First-principles data

RuCuAl2 in P4/mmm | DFT-PBE | calculated bandgap energy 0.00 eV
C2SiW (11-20) in R3m, rhombohedral, 6.2 Å thin film | DFT-PBE | ionization potential (IP) 4.68 eV